Calculated properties

According to r²SCAN, TiPdCuIn in F$\bar{4}$3m, No. 216 has a volume of 16 Å^3/atom.
At the GGA-PBEsol level, AgRa$_{2}$ReO$_{6}$ in Fm$\bar{3}$m, No. 225 shows a minimum optical phonon frequency ω$_{min}$ at the Γ point (imaginary modes negative) of -101.2 cm^-1.